Simulation summary

1. monoclinic BaYInO4 (space group P21/c, monoclinic): r2SCAN meta-GGA average Ba vibrational frequency ω_av 102 cm⁻¹, average Y vibrational frequency ω_av 189 cm⁻¹, average In vibrational frequency ω_av 181 cm⁻¹, average O vibrational frequency ω_av 363 cm⁻¹
2. cubic Hg3Te2Cl2 (space group I213, cubic): r²SCAN+rVV10 average Hg vibrational frequency ω_av 63 cm⁻¹, average Te vibrational frequency ω_av 116 cm⁻¹, average Cl vibrational frequency ω_av 109 cm⁻¹
3. spinel MnRh2O4: r²SCAN+U average Mn vibrational frequency ω_av 194 cm⁻¹, average Rh vibrational frequency ω_av 258 cm⁻¹, average O vibrational frequency ω_av 482 cm⁻¹
4. orthorhombic Ba2MnAs2 (space group Ibam, orthorhombic): r²SCAN+rVV10 average Ba vibrational frequency ω_av 81 cm⁻¹, average Mn vibrational frequency ω_av 166 cm⁻¹, average As vibrational frequency ω_av 129 cm⁻¹
5. monoclinic B4TeO8 (space group C2/c, monoclinic): r2SCAN meta-GGA average B vibrational frequency ω_av 840 cm⁻¹, average Te vibrational frequency ω_av 166 cm⁻¹, average O vibrational frequency ω_av 592 cm⁻¹
6. orthorhombic SrZn2O3 (space group Immm, orthorhombic): r2SCAN meta-GGA average Sr vibrational frequency ω_av 128 cm⁻¹, average Zn vibrational frequency ω_av 187 cm⁻¹, average O vibrational frequency ω_av 366 cm⁻¹
7. tetragonal CrGeVO6 (space group P42nm, tetragonal): r²SCAN+U average Cr vibrational frequency ω_av 312 cm⁻¹, average Ge vibrational frequency ω_av 260 cm⁻¹, average V vibrational frequency ω_av 313 cm⁻¹, average O vibrational frequency ω_av 486 cm⁻¹
8. double perovskite Sr2SmSbO6: r2SCAN meta-GGA average Sr vibrational frequency ω_av 129 cm⁻¹, average Sm vibrational frequency ω_av 154 cm⁻¹, average Sb vibrational frequency ω_av 246 cm⁻¹, average O vibrational frequency ω_av 396 cm⁻¹
9. triclinic SrH4P2O6 (space group P-1, triclinic): r²SCAN+rVV10 average Sr vibrational frequency ω_av 139 cm⁻¹, average H vibrational frequency ω_av 1536 cm⁻¹, average P vibrational frequency ω_av 575 cm⁻¹, average O vibrational frequency ω_av 476 cm⁻¹
10. tetragonal AgCu2MnS4 (space group I-42m, tetragonal): r2SCAN meta-GGA average Ag vibrational frequency ω_av 76 cm⁻¹, average Cu vibrational frequency ω_av 129 cm⁻¹, average Mn vibrational frequency ω_av 204 cm⁻¹, average S vibrational frequency ω_av 239 cm⁻¹
11. rhombohedral In2AlVO6 (space group R3, rhombohedral): r²SCAN+U average In vibrational frequency ω_av 170 cm⁻¹, average Al vibrational frequency ω_av 390 cm⁻¹, average V vibrational frequency ω_av 300 cm⁻¹, average O vibrational frequency ω_av 451 cm⁻¹
12. tetragonal AgCuGa2Se4 (space group I-4, tetragonal): r2SCAN meta-GGA average Ag vibrational frequency ω_av 81 cm⁻¹, average Cu vibrational frequency ω_av 110 cm⁻¹, average Ga vibrational frequency ω_av 171 cm⁻¹, average Se vibrational frequency ω_av 158 cm⁻¹
13. tetragonal AgReO4 (space group I41/a, tetragonal): r2SCAN meta-GGA average Ag vibrational frequency ω_av 74 cm⁻¹, average Re vibrational frequency ω_av 189 cm⁻¹, average O vibrational frequency ω_av 454 cm⁻¹
14. orthorhombic CsYCdTe3 (space group Cmcm, orthorhombic): r²SCAN+rVV10 average Cs vibrational frequency ω_av 53 cm⁻¹, average Y vibrational frequency ω_av 121 cm⁻¹, average Cd vibrational frequency ω_av 100 cm⁻¹, average Te vibrational frequency ω_av 96 cm⁻¹
15. LiSmEu2O4 (space group Pnma): r2SCAN meta-GGA phonon band centre 270 cm⁻¹, Debye temp. (from avg. phonon frequency) 518 K, maximum phonon gap width Δω_max 83 cm⁻¹, zero-point vibrational energy 50.2 meV atom⁻¹, specific heat c_v at 298 K 0.322 J/g·K
16. tetragonal ordered Hg0.5Cd0.5S (space group I-42d, tetragonal): r²SCAN+rVV10 average Hg vibrational frequency ω_av 56 cm⁻¹, average Cd vibrational frequency ω_av 98 cm⁻¹, average S vibrational frequency ω_av 246 cm⁻¹
17. trigonal BaSr2Sb2 (space group P-3m1, trigonal): r²SCAN+rVV10 average Ba vibrational frequency ω_av 70 cm⁻¹, average Sr vibrational frequency ω_av 104 cm⁻¹, average Sb vibrational frequency ω_av 90 cm⁻¹
18. Yb2O2S (space group P-3m1): r2SCAN meta-GGA phonon band centre 265 cm⁻¹, Debye temp. (from avg. phonon frequency) 508 K, maximum phonon gap width Δω_max 50 cm⁻¹, zero-point vibrational energy 49.2 meV atom⁻¹, specific heat c_v at 298 K 0.259 J/g·K
19. triclinic BaAl2GeS6 (space group P1, triclinic): r2SCAN meta-GGA average Ba vibrational frequency ω_av 53 cm⁻¹, average Al vibrational frequency ω_av 337 cm⁻¹, average Ge vibrational frequency ω_av 214 cm⁻¹, average S vibrational frequency ω_av 248 cm⁻¹
20. LiErS2 (space group R-3m): r2SCAN meta-GGA average Li vibrational frequency ω_av 197 cm⁻¹, average Er vibrational frequency ω_av 108 cm⁻¹, average S vibrational frequency ω_av 233 cm⁻¹
21. C7H6N2S (space group P21/m): r²SCAN+rVV10 average C vibrational frequency ω_av 869 cm⁻¹, average H vibrational frequency ω_av 1662 cm⁻¹, average N vibrational frequency ω_av 775 cm⁻¹, average S vibrational frequency ω_av 245 cm⁻¹
22. triclinic C10H16O4S2 (space group P-1, triclinic): r²SCAN+rVV10 average C vibrational frequency ω_av 826 cm⁻¹, average H vibrational frequency ω_av 1688 cm⁻¹, average O vibrational frequency ω_av 519 cm⁻¹, average S vibrational frequency ω_av 285 cm⁻¹
23. monoclinic C8H8Br2 (space group P21/c, monoclinic): r²SCAN+rVV10 average C vibrational frequency ω_av 824 cm⁻¹, average H vibrational frequency ω_av 1630 cm⁻¹, average Br vibrational frequency ω_av 119 cm⁻¹
24. Ba2LaCu5S6 (space group C2/m): r2SCAN meta-GGA average Ba vibrational frequency ω_av 84 cm⁻¹, average La vibrational frequency ω_av 120 cm⁻¹, average Cu vibrational frequency ω_av 116 cm⁻¹, average S vibrational frequency ω_av 226 cm⁻¹
25. Heusler Co2NbSn: r2SCAN meta-GGA average Co vibrational frequency ω_av 182 cm⁻¹, average Nb vibrational frequency ω_av 172 cm⁻¹, average Sn vibrational frequency ω_av 154 cm⁻¹
26. orthorhombic BiMg2O2(PO4) (space group Pnma, orthorhombic): r2SCAN meta-GGA average Bi vibrational frequency ω_av 117 cm⁻¹, average Mg vibrational frequency ω_av 332 cm⁻¹, average P vibrational frequency ω_av 643 cm⁻¹, average O vibrational frequency ω_av 479 cm⁻¹
27. monoclinic Cu2(CH4N2S)(CN)2 (space group P21, monoclinic): r2SCAN meta-GGA average Cu vibrational frequency ω_av 143 cm⁻¹, average C vibrational frequency ω_av 736 cm⁻¹, average N vibrational frequency ω_av 604 cm⁻¹, average H vibrational frequency ω_av 1683 cm⁻¹, average S vibrational frequency ω_av 291 cm⁻¹
28. trigonal SrPtSbO6 (space group P312, trigonal): r2SCAN meta-GGA average Sr vibrational frequency ω_av 121 cm⁻¹, average Pt vibrational frequency ω_av 192 cm⁻¹, average Sb vibrational frequency ω_av 203 cm⁻¹, average O vibrational frequency ω_av 435 cm⁻¹
29. orthorhombic ordered Cd0.5Zn0.5S (space group Pna21, orthorhombic): r2SCAN meta-GGA average Cd vibrational frequency ω_av 100 cm⁻¹, average Zn vibrational frequency ω_av 147 cm⁻¹, average S vibrational frequency ω_av 261 cm⁻¹
30. rhombohedral Ca3Bi2Te6 (space group R-3m, rhombohedral): r²SCAN+rVV10 average Ca vibrational frequency ω_av 162 cm⁻¹, average Bi vibrational frequency ω_av 70 cm⁻¹, average Te vibrational frequency ω_av 92 cm⁻¹
31. Zn2MnSbO6 (space group P1): r²SCAN+U average Zn vibrational frequency ω_av 176 cm⁻¹, average Mn vibrational frequency ω_av 272 cm⁻¹, average Sb vibrational frequency ω_av 237 cm⁻¹, average O vibrational frequency ω_av 448 cm⁻¹
32. SrCaZnSbAs (space group Cmc21): r²SCAN+rVV10 average Sr vibrational frequency ω_av 108 cm⁻¹, average Ca vibrational frequency ω_av 178 cm⁻¹, average Zn vibrational frequency ω_av 124 cm⁻¹, average Sb vibrational frequency ω_av 112 cm⁻¹, average As vibrational frequency ω_av 142 cm⁻¹